DFT results

## HgMnV3O10 (C2/m)
PBE+U results
unit cell dimension a: 23.45 Å
b-axis lattice constant: 3.669 Å
lattice parameter c: 9.758 Å
lattice parameter β (conventional cell): 92.60 deg

## CuAuBi2S4 (#6)
DFT (PBEsol) results
unit cell dimension a: 6.385 Å
b-axis lattice constant: 4.002 Å
lattice parameter c: 6.985 Å
calculated density: 7.507 g/cm3
average nearest-neighbor distance: 2.453 Å
lattice parameter β (conventional cell): 90.36 deg

## ReWO6 (#123), -1.5% biaxial strain in the (110) plane
DFT (PBE) results
unit cell dimension a: 3.808 Å
lattice parameter c: 7.517 Å
calculated density: 7.103 g/cm3
average nearest-neighbor distance: 1.887 Å
shortest W–X distance (X in the first shell): 1.898 Å
longest W bond length in the first coordination shell: 1.904 Å

## NiFeB2 (#38)
DFT (PBEsol) results
unit cell dimension a: 2.990 Å
b-axis lattice constant: 2.855 Å
lattice parameter c: 7.272 Å
calculated density: 7.283 g/cm3
average nearest-neighbor distance: 1.951 Å
shortest Ni–X distance (X in the first shell): 2.069 Å